compound	symmetry	case	functional	remark	result
1T-CoTe2	-	2D sheet, 1 layer thick	DFT (LDA)	-	near-Fermi-level density of states (DOS, window half-width ≈ 0.2 eV) 0.646 states/eV per atom
TiVSi4	Amm2	(010) facet, 8.6-Å-thick slab	DFT-PBEsol	-	near-Fermi-level density of states (DOS, window half-width ≈ 0.2 eV) 0.553 states/eV per atom
CuIn4	Ccce	-	DFT-PBEsol	doubtful	near-Fermi-level density of states (DOS, window half-width ≈ 0.2 eV) 0.358 states/eV per atom
NiCu	P-6m2	(11-20) facet, 8.6-Å-thick slab	DFT-PBE	-	near-Fermi-level density of states (DOS, window half-width ≈ 0.2 eV) 1.061 states/eV per atom; largest on-site spin moment 0.414 Bohr magnetons
HfTa2Nb2C5	Cm	(010) surface, 8.9 Å film	DFT-PBE	doubtful	near-Fermi-level density of states (DOS, window half-width ≈ 0.2 eV) 0.302 states/eV per atom
SbP	Aem2	2D sheet, 2 monolayers	DFT (LDA)	-	near-Fermi-level density of states (DOS, window half-width ≈ 0.2 eV) 0.082 states/eV per atom
CuAl4	Immm	(110) facet, 9.0-Å-thick slab	DFT-PBEsol	-	near-Fermi-level density of states (DOS, window half-width ≈ 0.2 eV) 0.400 states/eV per atom
CdO	Fm-3m	(001) surface, 9.4 Å film	optB86b-vdW	-	near-Fermi-level density of states (DOS, window half-width ≈ 0.2 eV) 0.171 states/eV per atom